DFT results

According to ωB97M-V/C-PCM//B3LYP-D4, Ge–Si bond cleavage in Ge(OH)F2-SiH3 (a cluster model of SiGe) by HF2⁻ in aqueous solution (3 further explicit waters, etchant at 1 mol/L, an alternative to the lowest path found, associative path) (remark: this method missed its lab check; rough, as a constrained structure stands in for a saddle; ωB97M-V's barriers for Ge and SiGe are far above those from measured etch rates) has a ΔG‡(25 °C, largest rise from reactants or any earlier minimum) of 166.7 kJ mol⁻¹.
At the r2SCAN molecular dynamics level, one impact of a neutral 25 eV Ar atom on monolayer of WS2 (incident along the normal, aimed at a point 0.1 Å from the highest W atom, on a line that passes 1.77 Å from S at the top and 1.80 Å from S at the top, slab at 0 K, depths below the host's highest atom, negative above it) (remark: one trajectory, not a mean) shows an instantaneous projectile kinetic energy (t = 48.3 fs) of 2.41 eV, an instantaneous projectile kinetic energy (t = 63.7 fs) of 4.81 eV, an instantaneous projectile kinetic energy (t = 76.7 fs) of 5.65 eV, an instantaneous projectile kinetic energy (t = 88.8 fs) of 6.33 eV, an instantaneous projectile kinetic energy (t = 100.4 fs) of 6.71 eV and an instantaneous projectile kinetic energy (t = 111.8 fs) of 6.79 eV.